First-principles data

[LDA] ZrVSe4 in P2/m, sheet, 1 layer: magnetic moment = 0.2 μB per atom
[OFR2] RbLiCrO4 in P63, no. 173, N_{O} defect (5-fold site), sublattice concentration 1/24 (remark: doubtful: the cell's symmetry or starting geometry may have kept it from a lower structure): theoretical gap between filled and empty levels = 0.000 eV
[HSE03] Nb5Mo4Al in P4/mmm, (110) surface, 4.6 Å film: work function = 4.5 eV
[r²SCAN] BaFe2Se4 in I4/m, no. 87 (remark: not the ground state; doubtful): volume = 23 Å³ per atom
[GGA-PBEsol] (10-11) YTi6Sn4 surface in R-3m, no. 166, 14.5 Å thick layer: surface energy = 1.8 J/m²
[SCAN+rVV10] K2CuO2, thin film exposing the (110) face, around 11 Å in thickness, indices relative to the ordered structure's axes: ionization energy = 3.8 eV
[GGA-PBEsol] (010) ZrCuGa surface in Pnma, no. 62, 6.2 Å thick layer: density of states within about 0.2 eV of the Fermi level = 0.920 states/eV per atom
[GGA-PBEsol] ZrTiCu, thin film exposing the (110) face, with a thickness of about 9 Å: density of states within about 0.2 eV of the Fermi level = 1.346 states/eV per atom